DFT results

## Si0.5Ge0.5(100)-(2×1), with one F on each dimer atom, etch step (*Ge)(*Si)SiF2 + F(g) → (*Ge)SiF3 + *Si• (F• breaking the Si-Si back bond; once the site has reacted with 1 F2), at a site where one Si atom starts bonded to F at 1.59, F at 1.59, Si at 2.34, Ge at 2.38 Å, 1.22 nm² cell
rev-vdW-DF2//r2SCAN+rVV10 results
remark: not checked against measurements; one random arrangement of the alloy; the path was followed in a higher electronic state
reaction energy relative to the separated reactants: -4.09 eV

## clean (111) surface of copper, reaction RuCp2 → C10H9Ru* + H* (by C-H scission; RuCp2 = bis(cyclopentadienyl)ruthenium) at a full inhibitor layer of aniline (bound by aniline → C6H6N* + ½ H2; 5.4 per nm²), less one molecule per cell,, 1.48 nm² supercell
r2SCAN+rVV10 results
remark: not checked against measurements
ΔE_rxn (separated reactants → adsorbed products): 1.98 eV

## alpha-GeTe in R3m, no. 160, Cr_Ge defect
HSE results
minimum Cr–Te interatomic distance in charge state 0: 2.80 Å
off-center displacement of Cr (charge state 0): 0.21 Å
minimum Cr–Te interatomic distance in charge state -1: 2.88 Å
off-center displacement of Cr (charge state -1): 0.14 Å

## m-HfO2, (F_O–F_O) defect complex, charge -1, spin 1/2, on the O site with 3 Hf at a mean 2.08 Å and the O site with 3 Hf at a mean 2.08 Å, about C1 symmetry, nucleus: Hf with 7 O at 2.07 to 2.24 Å, 3.34 Å from the atom with the most spin
HSE results
remark: hardly checked against measurements for such a metal; the orbital term is left out, and may be large; the isotropic part lacks core polarization
isotropic component of the ¹⁷⁷Hf hyperfine tensor: 15.2 MHz
dipolar ¹⁷⁷Hf hyperfine coupling constant T (A∥ = a_iso + 2T): 1.64 MHz

## 5-coordinate surface site on α-AlF3(01-12), reaction Al* + 3 F* + SiCl4(g) → Al vacancy + AlF2Cl(g) + SiFCl3(g) at a top Al atom (originally bonded to 5 F), 1.92 nm² surface cell
ωB97M-V//r2SCAN+rVV10 results
remark: r2SCAN+rVV10 missed its lab check on which materials etch
overall reaction energy per removed atom: 5.15 eV

## a-InGaO (In:Ga = 1:1), O atom (bonded to 2 In and 1 Ga; 2.87 Å from the defect) at an O vacancy holding one H (charge +1; as H on metal; the missing O was bonded to 1 In and 2 Ga; nearest metals Ga at 1.7 Å, In at 2.2 Å, Ga at 2.8 Å, In at 3.4 Å and Ga at 3.6 Å)
HSE06 on r2SCAN geometries results
remark: such values missed their lab check; a learned potential made the glass; includes a lasting rearrangement of the glass
electric quadrupole coupling constant C_Q of the O-17 nucleus: 5.57 MHz

## Pca2₁ Hf0.5Zr0.5O2 with 6.25% La on cation sites, compensated by vacancies on 1.56% of O sites, biaxially strained (+2%) (111) film, one Hf15Zr15La2O63 special quasi-random supercell, monodomain state, direction 1 the long axis and direction 3 the polar axis, with P measured from fluorite
LDA results
remark: not checked against measurements
piezoelectric stress coefficient e33: -1.49 C/m²
piezoelectric stress coefficient e31: -1.85 C/m²
piezoelectric stress coefficient e32: -1.90 C/m²
piezoelectric stress coefficient e15: -0.23 C/m²
piezoelectric stress coefficient e24: 0.76 C/m²

## a-InGaZnO (In:Ga:Zn = 10:1:1), O atom (bonded to 4 In; 2.53 Å from the defect) at an O vacancy (charge 0; the missing O was bonded to 4 In; nearest metals In at 2.0 Å, In at 2.0 Å, In at 2.5 Å, In at 3.0 Å and Zn at 3.4 Å)
HSE06 on r2SCAN geometries results
remark: such values missed their lab check; a learned potential made the glass; it may ionize in a larger cell
electric quadrupole coupling constant C_Q of the O-17 nucleus: -1.97 MHz

## tetragonal CsRh2As2 in I4/mmm, no. 139, at the r2SCAN equilibrium geometry
PBEsol + Boltzmann transport with a constant mean free path results
remark: the same calculation in r2SCAN missed its lab check; so anisotropic that a polycrystal's value can lie far from the mean
ordinary low-field Hall coefficient RH for B ∥ a at 295 K (negative for electrons): -7.69 ×10⁻¹⁰ m³/C
295 K low-field ordinary Hall coefficient (B along c, electrons negative, holes positive): -9.02 ×10⁻¹⁰ m³/C
295 K ordinary Hall coeff. (low field, avg. over directions, − for electrons, + for holes): -8.13 ×10⁻¹⁰ m³/C

## amorphous InGaZnO4, reaction Ga-O + H2 → Ga-H + H-O of one molecule with one Ga-O bond, at one 1.84 Å bond picked for a low product, with the attacked Ga bonded to 4 O, and the leaving O to 2 Ga and 1 Zn at angles of 89° and 96° to the bond
PBE0-D3(BJ) on r2SCAN+rVV10 geometries results
remark: not checked against measurements; a learned potential made the glass; the search is unsure in glasses with a metal
encounter complex energy relative to the infinitely separated molecule and glass: 0.86 eV

## gas-phase dissociative ionization e⁻ + MoO(acac)2 → MoO(acac) + acac⁺ (rearranged) + 2 e⁻, acac: acetylacetonato
ωB97M-V//ωB97X-D3(BJ) results
remark: not checked against measurements; a ground state's spin is unsure
0 K thermochemical limit for the reaction: 12.73 eV

## pristine C54 TiSi2(001), surface Ti atom (bonded to 6 Si, and to O and C of the adsorbate; 0.1 Å above the adsorbate-free surface's top heavy atom) beside intact adsorbed CO, θ = 0.64 nm⁻²
RPBE ΔSCF on r2SCAN+rVV10 geometries results
remark: its lab check passed, but had no case like this; the thin slab distorts; the surface is metastable, as it has a lower form
Ti 2p3/2 binding energy shift relative to the substrate peak: 0.69 eV

## c-In2O3, (Zn_In–H_i) defect complex, charge 0, C1 symmetry, local vibrational mode: the 3rd highest of 3, a bend or wag of H across its bond to O
r²SCAN results
harmonic wavenumber ν̃: 985 cm^-1
harmonic frequency with the defect's H replaced by D: 713 cm^-1
harmonic wavenumber after ¹⁶O → ¹⁸O isotopic substitution of one oxygen atom 1.01 Å from the defect's hydrogen: 983 cm^-1

## ferroelectric LiNbO3 in R3c, interstitial Cu
r2SCAN with HSE06 band edges results
remark: a lower state may be missing; less sure for a partly filled d or f shell; an unsure finite-size correction; the carriers may be the host's own; a charge may not be stable; the host's gap is unsure; the guest may have taken a host atom's site
E(5+/4+) - E_VBM: 0.60 eV
E_CBM - E(5+/4+): 4.43 eV

## TiN in Fm-3m, free-standing 1.83 nm thick (111) film, 15 atomic layers, both faces Ti-terminated, 300 K, current along [1-21]
RPBE on rescaled r2SCAN geometries results
remark: not checked against measurements
G_ball/W: 14.3 G₀/nm
Sharvin conductance per unit area: 0.599 ×10¹⁵ S/m²
area-normalized ballistic conductance relative to bulk: 0.477
conductivity normalised by its bulk value at the same constant τ: 0.264
G↑/(G↑ + G↓) in the ballistic limit (↑ = majority spin): 43 %

## trigonal Pd2Al3 in P-3m1, no. 164, Pd_i defect, in an interstitial hole (non-split), lowest formation energy among the sites found
PBEsol + dilute-defect thermodynamics results
remark: not checked against measurements
effective formation energy at 300 °C in the stoichiometric crystal: 0.48 eV
effective formation energy at 300 °C with 0.2 at.% excess Al: 0.85 eV
effective formation energy at 300 °C with 0.2 at.% excess Pd: 0.01 eV

## cyclo[C(CH2CH2)CH(O)CHCHCHCH]* on Ru(10-11)
r2SCAN+rVV10//rev-vdW-DF2 results
remark: the same calculation in rev-vdW-DF2 missed its lab check
E_form (ref. CH4(g), H2O(g), H2(g)): 6.20 eV

## HBr(a) + O(a) → OH(a) + Br(a) on Mo(111)
rev-vdW-DF2 results
d(Br–H) at the transition state for the bond being cleaved: 1.46 Å
r(H···O) of the newly forming bond in the transition structure: 2.13 Å
absolute value of the transition-state imaginary frequency, frozen slab: 70 cm^-1
net Bader charge of the adsorbate at the transition state: -1.13 e
zero-point energy contribution to the forward activation barrier: 0.00 eV

## near-surface N migration away from the bulk at Al-terminated θ-CuAl2(001), 1.4 N atoms/nm², from the most stable subsurface site within 2.15 Å of the surface to the most stable surface site
r2SCAN+rVV10 + harmonic transition-state theory on rescaled rev-vdW-DF2 geometries and vibrations results
remark: not checked against measurements
log₁₀(k/s⁻¹) at 200 °C: 5.4
log₁₀(k/s⁻¹) at 300 °C: 6.8
log₁₀(k/s⁻¹) at 400 °C: 7.7

## amorphous Si3N4 with 4.3 NH2 and 4.3 NH per nm², aniline adsorbed, 1.16 nm² cell
HSE06-D3(BJ)//r2SCAN+rVV10 results
remark: not checked against measurements; one patch of a glass that a learned potential made; the reference surface relaxed to a lower form; the slab has a lower form
non-dissociative adsorption energy (negative if bound): -0.98 eV

## gas-phase reaction Si(NEtMe)4 + HF → SiF(NEtMe)3 + HNEtMe
ωB97M(2)//PBE0-D3(BJ) results
remark: not checked against measurements; the barrier from the reactants' complex may be much higher
one-step enthalpic barrier at 298 K, measured from the isolated reactants: 32.7 kJ/mol

## gas-phase ion-pair formation e⁻ + MoO2Et → Mo(O)Et⁺ (rearranged) + O⁻ + e⁻
r2SCAN-D4//ωB97X-D3(BJ) results
remark: not checked against measurements; a ground state's spin is unsure
0 K thermochemical limit for the reaction: 12.84 eV

## e + WFCl3 → F + WCl3+ + 2e (dissociative ionization, gas phase)
PBE0-D3(BJ)//ωB97X-D3(BJ) results
remark: not checked against measurements; a ground state's spin is unsure
0 K thermochemical limit for the reaction: 13.21 eV

## a-GaZnO (Ga:Zn = 1:2), O atom (neighbours Zn at 1.93 Å (which has 3 O), Zn at 1.93 Å (4 O), Zn at 1.99 Å (4 O), Zn at 2.27 Å (4 O); 2.51 Å from the defect) at interstitial H (charge 0; as H on metal; nearest metals Zn at 1.7 Å, Zn at 1.9 Å, Ga at 2.9 Å, Zn at 3.6 Å and Ga at 3.7 Å)
HSE06 on r2SCAN geometries results
remark: a learned potential made the glass; the structure isn't a minimum in HSE06; this form is never the stable one in HSE06
s-projected atomic spin population (PAW sphere): 0.005 electrons
atomic p spin population (PAW sphere): 0.128 electrons